r2SCAN+rVV10 predicts that monoclinic CoGa2VTe6 (C2, #5) (remark: the magnetic order is undecided) has a largest atomic moment of 2.24 μB, a magnetisation of 0.00 T, a size of the spin polarisation at Fermi level of 0.00 % and a lead of parallel spins over the best other order of -4 meV per magnetic atom.
r²SCAN gives tetragonal Fe4Al9 (I4/mmm, #139) a largest atomic moment of 1.01 μB, a magnetisation of 0.00 T, a size of the spin polarisation at Fermi level of 0.00 % and a lead of parallel spins over the best other order of -19 meV per magnetic atom.
r²SCAN predicts that cubic RbBaLuIrO6 (F-43m, #216) has a largest atomic moment of 1.09 μB, a magnetisation of 0.00 T and a lead of parallel spins over the best other order of -86.2 meV per magnetic atom.
r²SCAN predicts that tetragonal Fe4CoPt2Ga (P4/mmm, #123) has a largest atomic moment of 3.03 μB, a magnetisation of 1.57 T, a size of the spin polarisation at Fermi level of 44 % and a lead of parallel spins over the best other order of 10 meV per magnetic atom.
r2SCAN+U predicts that rhombohedral AlMo7O12 (R-3, #148) has a largest atomic moment of 1.77 μB, a magnetisation of 0.00 T and a lead of parallel spins over the best other order of -255 meV per magnetic atom.
r²SCAN gives tetragonal Mg3Co4Ge3 (I4/mmm, #139) (remark: the magnetic order is undecided) a largest atomic moment of 2.20 μB, a magnetisation of 0.20 T, a size of the spin polarisation at Fermi level of 12 % and a lead of parallel spins over the best other order of 1 meV per magnetic atom.
r2SCAN+U predicts that Li3Fe2(PO4)3 (R-3) has a largest atomic moment of 4.06 μB, a magnetisation of 0.00 T and a lead of parallel spins over the best other order of -12 meV per magnetic atom.
r²SCAN predicts that rhombohedral Fe6Zn (R-3, #148) has a largest atomic moment of 2.72 μB, a magnetisation of 2.16 T, a size of the spin polarisation at Fermi level of 54 % and a lead of parallel spins over the best other order of 81 meV per magnetic atom.
r²SCAN gives TaVGe2 (R3) a largest atomic moment of 1.00 μB, a magnetisation of 0.00 T and a size of the spin polarisation at Fermi level of 0.00 %.
r2SCAN+rVV10 gives orthorhombic Cr2CuAs2 (Cmcm, #63) a largest atomic moment of 2.94 μB, a magnetisation of 0.00 T, a size of the spin polarisation at Fermi level of 0.00 % and a lead of parallel spins over the best other order of -60 meV per magnetic atom.
r²SCAN predicts that trigonal LaCoHf2N4 (P-3m1, #164) (remark: the magnetic order is undecided) has a largest atomic moment of 1.94 μB, a magnetisation of 0.00 T, a size of the spin polarisation at Fermi level of 0.00 % and a lead of parallel spins over the best other order of -2 meV per magnetic atom.
r²SCAN predicts that monoclinic Fe2GeSi (P21, #4) has a largest atomic moment of 1.80 μB, a magnetisation of 0.00 T, a size of the spin polarisation at Fermi level of 0.00 % and a lead of parallel spins over the best other order of -27 meV per magnetic atom. In experiments on FeSi0.5Ge0.5 (alloy, P213), the saturation moment per atom is 0.1 μB (polycrystal, spontaneous moment).